BaAu6Ge3 (R3) by r2SCAN -> zz component of the Ba electric-field-gradient tensor in its principal axis system -4.39 ×10²¹ V/m², Ba-site field-gradient asymmetry parameter 0.00, Ba quadrupolar coupling magnitude 25.1 MHz, position of the highest-frequency peak in the barium NQR spectrum 12.5 MHz
CsMnS3Zr (Cmcm) by r²SCAN+rVV10 -> zz component of the Cs electric-field-gradient tensor in its principal axis system 9.30 ×10²¹ V/m², Cs-site field-gradient asymmetry parameter 0.38, Cs quadrupolar coupling magnitude 0.772 MHz, position of the highest-frequency peak in the cesium NQR spectrum 0.163 MHz, zz component of the Mn electric-field-gradient tensor in its principal axis system -3.97 ×10²¹ V/m², Mn-site field-gradient asymmetry parameter 0.19
FeO3Ti (Cmcm) by r²SCAN+U -> zz component of the Fe electric-field-gradient tensor in its principal axis system 16.2 ×10²¹ V/m², Fe-site field-gradient asymmetry parameter 0.15, zz component of the Ti electric-field-gradient tensor in its principal axis system -0.96 ×10²¹ V/m², Ti-site field-gradient asymmetry parameter 0.85, Ti quadrupolar coupling magnitude 5.75 MHz, position of the highest-frequency peak in the titanium NQR spectrum 1.14 MHz
La5Se4Zn (I4/m) by r²SCAN+rVV10 -> zz component of the Zn electric-field-gradient tensor in its principal axis system -1.20 ×10²¹ V/m², Zn-site field-gradient asymmetry parameter 0.00, Zn quadrupolar coupling magnitude 3.54 MHz, position of the highest-frequency peak in the zinc NQR spectrum 1.06 MHz, zz component of the Se electric-field-gradient tensor in its principal axis system 1.88 ×10²¹ V/m², Se-site field-gradient asymmetry parameter 0.59
Ni9AlSn2 (P4/mmm) by r2SCAN -> zz component of the Al electric-field-gradient tensor in its principal axis system -0.08 ×10²¹ V/m², Al-site field-gradient asymmetry parameter 0.00, Al quadrupolar coupling magnitude 0.269 MHz, position of the highest-frequency peak in the aluminum NQR spectrum 0.081 MHz, zz component of the Sn electric-field-gradient tensor in its principal axis system 1.70 ×10²¹ V/m², Sn-site field-gradient asymmetry parameter 0.00
Sc2GaGe (Amm2) by r2SCAN -> zz component of the Ga electric-field-gradient tensor in its principal axis system -4.82 ×10²¹ V/m², Ga-site field-gradient asymmetry parameter 0.78, Ga quadrupolar coupling magnitude 19.9 MHz, position of the highest-frequency peak in the gallium NQR spectrum 10.9 MHz, zz component of the Ge electric-field-gradient tensor in its principal axis system -5.01 ×10²¹ V/m², Ge-site field-gradient asymmetry parameter 0.04
GeTeTi (P4/nmm) by r²SCAN+rVV10 -> zz component of the Ti electric-field-gradient tensor in its principal axis system 0.16 ×10²¹ V/m², Ti-site field-gradient asymmetry parameter 0.00, Ti quadrupolar coupling magnitude 0.957 MHz, position of the highest-frequency peak in the titanium NQR spectrum 0.205 MHz, zz component of the Ge electric-field-gradient tensor in its principal axis system -13.1 ×10²¹ V/m², Ge-site field-gradient asymmetry parameter 0.00
KO12Ti2V3 (R-3c) by r2SCAN -> zz component of the K electric-field-gradient tensor in its principal axis system -3.69 ×10²¹ V/m², K-site field-gradient asymmetry parameter 0.00, K quadrupolar coupling magnitude 5.38 MHz, position of the highest-frequency peak in the potassium NQR spectrum 2.69 MHz, zz component of the Ti electric-field-gradient tensor in its principal axis system -0.50 ×10²¹ V/m², Ti-site field-gradient asymmetry parameter 0.00